Computed values

PCl3 adsorbed on bare Ir(111), coverage 0.98 per nm², intact | r²SCAN+rVV10 (remark: at best metastable, as a reacted form is lower in r2SCAN+rVV10) | shortest P(adsorbate)-Ir(surface) bond length: 2.16 Å | maximum adsorption-induced P–Cl bond length change: -0.013 Å
adsorbed PH$_{2}$ on the Si-terminated (011) facet of IrSi (axes chosen so that b < a < c) | rev-vdW-DF2 | shortest adsorbate-to-substrate P–Ir bond distance: 2.28 Å | intra-adsorbate P–H bond length: 1.42 Å
single-atom P adsorbate on the mixed Al+Ir termination of IrAl(110) | rev-vdW-DF2 | shortest adsorbate-to-substrate P–Ir bond distance: 2.29 Å | shortest adsorbate-to-substrate P–Al bond distance: 2.81 Å